Calculated properties

crystal & space group & case & theory & remark & result \\
\hline
hcp Pt & - & +4.5% (0001) biaxial strain & EAM (force field) & - & strain-induced change in total energy 44.21 meV/atom; average in-plane stress (tensile positive) 9.856 GPa \\
Ti4TaNb2Al9 & Pmmm & +1% biaxial strain in the (010) plane & PET-OMat-S (machine-learned potential) & - & strain-induced change in total energy 2.202 meV/atom; average in-plane stress (tensile positive) 2.181 GPa \\
YAl3O6 & C2/m, no. 12 & ε_biax = +1.5% in the (001) plane, all other strains zero & MACE-MPA-0 (machine-learned potential) & - & strain-induced change in total energy 6.383 meV/atom; average in-plane stress (tensile positive) 5.686 GPa \\
CoB & Pnma & +2% uniaxial strain along [100] & PET-OMAD-S (machine-learned potential) & - & strain-induced change in total energy 2.777 meV/atom; longitudinal stress in uniaxial tension (+) or compression (−) 5.899 GPa \\
GeScSb3S7 & P3m1, no. 156 & uniaxial strain ∥ [0001]: -3% & HSE06 & doubtful: it includes the strain energy of another functional's geometry & strain-induced change in total energy 6.590 meV/atom \\
ZrTa2TiSi4 & Pmm2, no. 25 & uniaxial strain ∥ [010]: +1.5% & MACE-MPA-0 (machine-learned potential) & - & strain-induced change in total energy 1.431 meV/atom; longitudinal stress in uniaxial tension (+) or compression (−) 1.952 GPa \\
ZnCd5Te6 & P31m, no. 157 & -2% (0001) biaxial strain & Stillinger-Weber (force field) & - & strain-induced change in total energy 6.992 meV/atom; average in-plane stress (tensile positive) -1.724 GPa \\
Ga2AlN3 & P3m1, no. 156 & uniaxial strain ∥ [11-20]: -1% & PET-OMat-S (machine-learned potential) & - & strain-induced change in total energy 1.024 meV/atom; longitudinal stress in uniaxial tension (+) or compression (−) -2.975 GPa \\
GaAlAsSb & P3m1, no. 156 & -2% (0001) biaxial strain & PET-OMAD-S (machine-learned potential) & - & strain-induced change in total energy 8.524 meV/atom; average in-plane stress (tensile positive) -2.796 GPa \\
Ge3Si3N8 & C2, no. 5 & uniaxial strain ∥ [001]: -1% & PET-OMAD-S (machine-learned potential) & - & strain-induced change in total energy 0.637 meV/atom; longitudinal stress in uniaxial tension (+) or compression (−) -1.972 GPa \\
Pt2TeSe3 & P2/m & +1% biaxial strain in the (001) plane & r2SCAN+D3(BJ) & - & strain-induced change in total energy 2.229 meV/atom; average in-plane stress (tensile positive) 1.619 GPa \\
HfZrSe10 & - & ultrathin sheet, ε_biax = +0.5% in plane & vdW-DF-cx & - & strain-induced change in total energy 0.504 meV/atom; mean in-plane stress (σ_xx + σ_yy)/2 (negative in compression) 0.414 N/m \\
Ge3Si & P3m1 & +2.4% biaxial strain in the (0001) plane & r2SCAN & doubtful & strain-induced change in total energy 14.75 meV/atom \\
MgZnSe2 & P4/mmm & +4.5% shear strain between [110] and [001] & WC & - & strain-induced change in total energy 4.885 meV/atom; σ_shear 1.749 GPa \\
Ta3NbV2N6 & P321, no. 150 & +0.8% (0001) biaxial strain & PET-OMat-S (machine-learned potential) & - & strain-induced change in total energy 2.738 meV/atom; average in-plane stress (tensile positive) 4.882 GPa \\
MnFeCoNi & Pmm2 & +0.8% biaxial strain in the (001) plane & MEAM (force field) & - & strain-induced change in total energy 1.304 meV/atom; average in-plane stress (tensile positive) 2.255 GPa \\